When Na₂ZnSe₂ (#72) is calculated with r2SCAN+rVV10, the crystallographic density Dx is 3.87 g/cm3, the energy relative to competing phases is 8 meV/atom and the crystal binding energy relative to isolated atoms is 2.97 eV atom⁻¹.